DFT results

Calculations on Cu6Zn (R-3, rhombohedral) with DFT (r2SCAN) yield a volume of 12 Å³ per atom.
With DFT (PBEsol), we obtain for a (111) film of Rb2ZrBr6 (about 12 Å thick (on the ordered crystal's own axes), with Cs for the outermost Rb) an avg. NN distance r_NN of 2.855 Å, a thickness between the outermost atoms of 9.168 Å and a shortest interatomic distance between a substituted site and the remainder of the film of 3.651 Å.